Simulation summary

TlAlTe₂ (#140) by DFT-LDA (remark: doubtful: the gap is so narrow that the bands may be inverted) => orientationally averaged effective hole mass (harmonic average) 0.320 m0
sinoite (disilicon dinitride oxide), uniaxially strained by +2% along [100] by SCAN => orientationally averaged effective hole mass (harmonic average) 2.027 m0
NaInTe₂ (#140) by GLLB-SC => orientationally averaged effective hole mass (harmonic average) 0.553 m0
lithium bismuthate (#148) by r2SCAN meta-GGA (remark: doubtful) => orientationally averaged effective hole mass (harmonic average) 3.334 m0
CdZn2S2Se (P3m1), +1.2% biaxial strain in the (0001) plane by DFT (PBEsol) => orientationally averaged effective hole mass (harmonic average) 0.295 m0, total energy per atom referenced to zero strain 1.987 meV atom⁻¹, half-trace of the in-plane stress tensor (compression negative) 1.355 GPa
YGaAl₂N₄ (#156) by rSCAN => orientationally averaged effective hole mass (harmonic average) 0.806 m0
Ruddlesden-Popper Sr2SnO4 (I4/mmm), +1.6% biaxial strain in the (110) plane by mBJ (remark: doubtful) => orientationally averaged effective hole mass (harmonic average) 1.820 m0
InBN₂ (#160) by r2SCAN meta-GGA => orientationally averaged effective hole mass (harmonic average) 0.382 m0
BaPO3 (P21/c), +1.5% uniaxial strain along [100] by DFT (PBEsol) => orientationally averaged effective hole mass (harmonic average) 3.111 m0, total energy per atom referenced to zero strain 0.436 meV atom⁻¹, σ_uniaxial (tensile > 0) 0.588 GPa
Li₂TaSbO₆ (#146) by mBJ (remark: doubtful) => orientationally averaged effective hole mass (harmonic average) 2.708 m0
Sn3Si5 (C2/c) by DFT-LDA => orientationally averaged effective hole mass (harmonic average) 0.191 m0
Zr₃GeO₈ (#166) by DFT (PBEsol) => orientationally averaged effective hole mass (harmonic average) 1.063 m0
Li2TiWF12 (R-3m), +3% biaxial strain in the (0001) plane, other dimensions held by PBE+D3(BJ) (remark: doubtful) => orientationally averaged effective hole mass (harmonic average) 6.914 m0
MgGeO₂ (#36) by revPBE => orientationally averaged effective hole mass (harmonic average) 0.998 m0
CuAlCl₂Br₂ (#8), uniaxially strained by -2% along [010] by DFT-LDA (remark: doubtful) => orientationally averaged effective hole mass (harmonic average) 2.071 m0
MgSn₅O₆ (#8), external pressure of 5 GPa by PBE+D3(BJ) (remark: doubtful: the gap is so narrow that the bands may be inverted) => orientationally averaged effective hole mass (harmonic average) 0.690 m0
BaPbSn₂O₆ (#123) by GLLB-SC (remark: doubtful) => orientationally averaged effective hole mass (harmonic average) 1.708 m0
ordered Ga₀.₇₅Al₀.₂₅Te₀.₁₂₅Se₀.₈₇₅ (#156), under biaxial strain of +1% in the (101̄0) plane by PBEsol+D3(BJ) => orientationally averaged effective hole mass (harmonic average) 0.262 m0
In₉Al₂GaTe₃Se₉ (#157), under biaxial strain of -1% in the (0001) plane by PBE+D3(BJ) => orientationally averaged effective hole mass (harmonic average) 0.199 m0, total energy per atom referenced to zero strain 1.501 meV atom⁻¹, half-trace of the in-plane stress tensor (compression negative) -0.820 GPa
Ti₂N₂O (#36), applied [100]–[001] shear of +3.6% by DFT (PBE) (remark: doubtful) => orientationally averaged effective hole mass (harmonic average) 1.847 m0
24R-SiC (R3m), +3.6% shear strain between [0001] and [1-100] by PBE+D3(BJ) => orientationally averaged effective hole mass (harmonic average) 0.605 m0; vs experiment: SiC (6H, P63mc): hole mass = 1 m_e (p-type, Hall measurements)
ordered Hf₀.₂₅Zr₀.₇₅O₂ (#21), +2.25% equibiaxial strain in (001), other strain components zero by DFT (PBE) (remark: doubtful) => orientationally averaged effective hole mass (harmonic average) 1.281 m0
Cu₂CdTiTe₄ (#121) by DFT (PBE) => orientationally averaged effective hole mass (harmonic average) 0.467 m0
tin(IV) chloride (#13), +2.4% equibiaxial strain in (001), other strain components zero by r2SCAN+D3(BJ) (remark: doubtful) => orientationally averaged effective hole mass (harmonic average) 2.455 m0
Ba₂TiSnO₆ (#25), +1.6% strain along [001], no Poisson relaxation by DFT (PBEsol) (remark: doubtful) => orientationally averaged effective hole mass (harmonic average) 1.136 m0
ordered W₀.₅Mo₀.₅Se₂ (#59), +1% equibiaxial strain in (010), other strain components zero by DFT (PBE) => orientationally averaged effective hole mass (harmonic average) 0.817 m0
Sr₃Hf₂SnO₉ (#123) by r2SCAN meta-GGA => orientationally averaged effective hole mass (harmonic average) 1.329 m0
cadmium indium selenide (#39), lattice parameters set to ZnIn₂Se₄ values by DFT (PBE) (remark: doubtful) => orientationally averaged effective hole mass (harmonic average) 0.565 m0
tantala (#65) by AM05 => orientationally averaged effective hole mass (harmonic average) 2.188 m0
Li₂HfWO₆ (#5), uniaxially strained by +0.8% along [001] by DFT (PBE) (remark: doubtful) => orientationally averaged effective hole mass (harmonic average) 2.422 m0
InSc₃O₆ (#148) by DFT (PBEsol) (remark: doubtful) => orientationally averaged effective hole mass (harmonic average) 1.642 m0
Mg3P2 (P-3m1) by DFT (PBEsol) => orientationally averaged effective hole mass (harmonic average) 0.294 m0, modulus of rigidity (Hill average) 30.24 GPa, polycrystalline Young's modulus (Hill) 78.44 GPa, C11 118.1 GPa, C12 55.70 GPa